DFT results

1. Co₃Ni₂Cu (P4/mmm): PBEsol+DMFT largest long-lived d-shell local moment in the paramagnetic state 1.163 μB, largest unscreened (instantaneous) d-shell local moment 1.707 μB, effective mass enhancement 2.827